DFT results

Crystal & System & Functional & Remark & Kinetic energy of the scattered He [eV] & Energy ratio E$_1$/E$_0$ of the scattered He projectile [%] & He reflection angle (from the surface normal) [degrees] & Total scattering angle of reflected He with respect to the incident beam direction [degrees] \\
\hline
monoclinic HfO$_2$($\bar{1}$11) after fluorination to a coverage of 18.3 F/nm² & one impact of a neutral 25 eV He atom, normal incidence at 0 K, aimed 0.1 Å off the highest Hf, the path missing an F 1.8 Å above the top by 0.54 Å and a top-level Hf by 0.10 Å & r²SCAN molecular dynamics & not checked against measurements; one trajectory, not a mean & 17.70 & 70.8 & 62 & 118 \\